{"formula": "ordered In₀.₅Ga₀.₅S", "sg": "P3m1", "xc": "r2SCAN+D3(BJ)", "density [g/cm³]": 4.337, "mean distance to the nearest neighbour [Å]": 2.428, "lattice constant a [Å]": 3.717, "lattice constant c [Å]": 23.87, "mean distance from the S site to its 3 nearest neighbours [Å]": 2.428}
{"formula": "Ge3Si", "sg": "P3m1", "xc": "B3PW91", "calculated smallest direct gap [eV]": 1.223}